{"compound": "Be2ThSe4", "space_group": "Cccm", "system": "start: r²SCAN", "method": "GW (G₀W₀@r2SCAN)", "theoretical energy band gap [eV]": 2.20}
{"compound": "KBa4P3", "space_group": "I4/mcm", "method": "r2SCAN+rVV10", "total magnetic moment per atom [μB per atom]": 0.00}
{"compound": "Tm3ScTe6", "space_group": "Fdd2", "method": "r2SCAN, of the electrons alone, at long wavelengths", "RI": 2.951, "optical birefringence": 0.085}
{"compound": "inverse spinel MgIn2O4", "space_group": "Imma", "method": "HSE06", "theoretical lowest direct bandgap [eV]": 2.97}
{"compound": "NaBe4P3", "space_group": "P4/mmm", "system": "start: r²SCAN", "method": "G₀W₀@r2SCAN", "minimum direct gap from r²SCAN-based G₀W₀ [eV]": 1.97, "direct QP gap minus fundamental QP gap (G_0W_0 from r2SCAN) [eV]": 0.55}
{"compound": "C14 Laves phase ThTc2", "method": "r2SCAN", "transport spin polarization (negative if minority spins dominate) [%]": 0.0, "smallest principal value of the plasma frequency tensor [eV]": 2.64, "largest principal value of the plasma frequency tensor [eV]": 4.20, "ρ × λ [10⁻¹⁶ Ω m²]": 14.0, "ρλ along the best axis [10⁻¹⁶ Ω m²]": 11.5, "resistivity–mean free path product along the least favorable axis [10⁻¹⁶ Ω m²]": 25.3}
{"compound": "GaSbCl6", "space_group": "P21/c", "method": "r2SCAN+rVV10", "total magnetic moment per atom [μB per atom]": 0.00}
{"compound": "Cs2LiBiO4", "space_group": "Cmc21", "method": "r2SCAN", "pressure coefficient of the highest zone-center phonon frequency [cm⁻¹ per GPa]": 11.03, "mode Grüneisen parameter γ_i for the highest zone-centre optical mode": 0.51, "dω/dP of the highest Raman-active mode [cm⁻¹ per GPa]": 11.03, "minimum Grüneisen parameter of zone-center modes above 50 cm⁻¹": 0.09, "bulk modulus B under hydrostatic conditions [GPa]": 31}
{"compound": "ThHfSn", "space_group": "I4/mmm", "method": "PBE", "mass per unit volume [g/cc]": 10.73, "energy above the convex hull of competing phases [meV/atom]": 38, "cohesive energy [eV atom⁻¹]": 5.67, "electronic density of states at the Fermi level N(E_F) [per eV per atom]": 1.38}
{"compound": "SnF2", "space_group": "Pbcn", "method": "r2SCAN", "total magnetic moment per atom [μB per atom]": 0.00}
{"compound": "ferroelectric CsH2AsO4", "method": "HSE06", "theoretical lowest direct bandgap [eV]": 6.14}
{"compound": "orthorhombic PdSi", "method": "r2SCAN", "width of the hyperbolic energy window [eV]": 0.00, "CIELAB chroma C*_ab": 2, "CIE 1976 lightness (L*)": 75, "red–green coordinate a*": 0.00, "colour coordinate b*": -2, "minimum plasma energy over polarizations [eV]": 4.94}
{"compound": "K3TaSe2S2", "space_group": "Fmm2", "method": "r2SCAN, of the electrons alone, at long wavelengths", "optical birefringence": 0.030, "RI": 1.956}
{"compound": "rocksalt NbC", "space_group": "Fm-3m", "measured": "linear thermal expansion coefficient = 6.5 10⁻⁶/K (298 K)", "method": "PBEsol, fully quasi-harmonic", "average linear CTE at room temperature from full quasi-harmonic PBEsol calculations [10⁻⁶/K]": 5.9}
{"compound": "NaNiAs", "space_group": "P4/nmm", "method": "PBEsol", "theoretical energy band gap [eV]": 0.00}
{"compound": "Cs2TlAsI6", "space_group": "R-3", "method": "HSE06", "theoretical lowest direct bandgap [eV]": 1.14}